Calculated properties

Task: estimate the revPBE result for a (001) slab of Ag (space group Fm-3m, no. 225) (4.1 Å film).
Answer: calculated band gap 0.0 eV
As measured, bulk Ag (Fm-3m) has a band gap of 0 eV (a metal, no gap).

Task: estimate the DFT-PBE result for AlInCu2O4 (space group C2/m, no. 12).
Answer: calculated band gap 0.8 eV

Q: What does DFT-PBEsol give for a neutral O vacancy (site 4 of 4) in Sn2GeSiO8 (space group Cmm2) (24-atom cell, from the pure elements)?
A: The defect formation energy is 3.9 eV.

Q: What does HSEsol give for a 2D form of 4H-SnS2 (4 layers) (remark: doubtful)?
A: The ionization potential is 7.2 eV.
In experiments on SnS2 (P-3m1), the ionisation energy is 6.44 eV (single crystal, 300 K, slight surface contamination, possible band bending, XPS).

Task: estimate the rev-vdW-DF2 result for a 2D form of PtZrP2F2 (space group Pm, no. 6) (2 layers).
Answer: cleavage energy 0.3 J/m²

Task: estimate the HSE06@PBE result for the (11-20) surface of ZnSiN2 (space group R3m) (9.2 Å film).
Answer: calculated smallest direct gap 2.462 eV

Task: estimate the HSE06@PBE result for a (010) slab of SnGeSiN4 (space group P21/m, no. 11) (6.2 Å film).
Answer: calculated smallest direct gap 1.806 eV

Q: What does PW91 give for a (100) slab of GaPO4 (space group I-4, no. 82) (7.4 Å film) (remark: doubtful: it includes the strain energy of another functional's geometry)?
A: The surface energy is 0.8 J/m².

Q: What does HSE06@PBE give for a (001) slab of NbLuO4 (space group P2/c, no. 13) (5.2 Å film)?
A: The electron affinity is 2.6 eV.

Task: estimate the DFT-r2SCAN result for Al4Ga2P2Sb3As (space group P1, no. 1) (remark: doubtful).
Answer: hole mass (harmonic mean over directions) 0.217 m_e

Task: estimate the DFT-PBE result for a neutral niobium vacancy defect in NbScH2 (space group Pmmm, no. 47) (32-atom cell).
Answer: density of states within about 0.4 eV of the Fermi level 0.479 states/eV per atom

Task: estimate the DFT-HSE06 result for a (100) slab of Sn2SeTe (space group C2/m, no. 12) (21.3 Å film) (remark: doubtful: the step to a band edge, which was taken from another method's bands, may not hold here).
Answer: calculated band gap 0.0 eV

Task: estimate the DFT-PBEsol result for A15 AuNb3.
Answer: calculated band gap 0.0 eV
In the lab, AuNb3 (Pm-3n) shows a band gap of 0 eV (A15, a metal, no gap).

Q: What does DFT-HSE06 give for a neutral molybdenum vacancy defect in MoWS2Se2 (space group P-6m2, no. 187) (24-atom cell) (remark: doubtful: the moment doesn't fit the electron count, so bands are partly filled on this k-mesh)?
A: The calculated gap between filled and empty levels is 0.000 eV, the net spin moment of the cell is 1.5 μB and the largest spin moment on one atom is 0.181 μB.

Task: estimate the DFT (LDA) result for Hf6O (space group P-31c, no. 163).
Answer: density of states within about 0.4 eV of the Fermi level 0.631 states/eV per atom

Task: estimate the DFT-r2SCAN result for MoRu (space group P-6m2).
Answer: density of states within about 0.4 eV of the Fermi level 0.907 states/eV per atom

Task: estimate the DFT-PBE result for a tellurium atom occupying an arsenic lattice site (next to 3 Al and 1 Ga) in Al2Ga2PAs3 (space group P3m1, no. 156) (16.7% Te).
Answer: lattice constant a 4.031 Å, lattice constant c 13.82 Å, mean distance from the doped site to its 4 nearest neighbours 2.860 Å and change in volume per atom 6.100 %

Task: estimate the r2SCAN+rVV10 result for Te substituting for Br in Cs2IBr (space group I4/mmm) (under -0.8% of biaxial strain in the (001) plane, 1 in 8) (remark: doubtful: it includes the strain energy of another functional's geometry).
Answer: substitution energy 3.3 eV

Q: What does HSE03 give for a 2D form of Sb2S3 (space group C2/m, no. 12) (1 layer)?
A: The calculated smallest direct gap is 1.776 eV.
Measurements on bulk Sb2S3 (Pnma) find a smallest direct gap of 1.72 eV (single crystal, optical absorption).

Task: estimate the DFT-PBE result for a (10-10) slab of ZnTe (space group P6422, no. 181) (6.2 Å film).
Answer: ionization potential 4.7 eV
In experiments on ZnTe (phase not stated), the ionisation energy is 5.76 eV (photothreshold).

Q: What does DFT (LDA) give for a neutral P-on-Mn antisite in MnRhP4 (space group P2/m) (24-atom cell, from the pure elements)?
A: The defect formation energy is 4.1 eV.

Task: estimate the DFT-PBE result for a (11-20) slab of Pb2SSe (space group R-3m, no. 166) (4.3 Å film).
Answer: mean distance to the nearest neighbour 2.758 Å, distance between the film's outermost nuclei 1.987 Å and shortest distance between two atoms 2.725 Å

Task: estimate the DFT-r2SCAN result for beta-NaBH4 (space group P42/nmc, no. 137) (remark: doubtful: it includes the strain energy of another functional's geometry).
Answer: energy of formation -0.4 eV per atom
Measurements on NaBH4 (Fm-3m) find a formation enthalpy of -188.6 kJ/mol (298 K).

Q: What does DFT-PBE give for a (100) slab of Ni2HfSi2 (space group I4/mmm, no. 139) (3.7 Å film)?
A: The surface energy is 2.2 J/m².